Simulation summary

Formula; Case; Functional; Remark; Result
α-AlF3 (11-20); ligand transfer F* + HI → I* + HF, which hands I to a top Al atom (originally bonded to 5 F), surface area of 1.39 nm² per cell; rev-vdW-DF2//r2SCAN+rVV10; r2SCAN+rVV10 missed its lab check on barriers; "reaction barrier with respect to the adsorbed reactant 0.45 eV; apparent activation barrier relative to the separated reactants -0.05 eV; barrier for the reverse step, starting from the adsorbed products 0.49 eV"
otherwise H-covered Si(110); "reaction C2H2(g) → C2H2* (addition to dangling bonds; one C atom bonds to each site) at two top atoms that face each other across a trough (bare Ge and bare Ge), 1.25 nm² cell"; transition-state theory on RPBE//r2SCAN+rVV10; "r2SCAN+rVV10 missed its lab check on barriers; a lower path may exist"; "log rate (base 10, s⁻¹ per free site) with the gas at 1 Torr as the initial state, at 400 °C 1.9; log rate (base 10, s⁻¹ per free site) with the gas at 1 Torr as the initial state, at 600 °C 2.5; log rate (base 10, s⁻¹ per free site) with the gas at 1 Torr as the initial state, at 800 °C 2.9; log rate (base 10, s⁻¹ per free site) with the gas at 1 Torr as the initial state, at 1000 °C 3.2"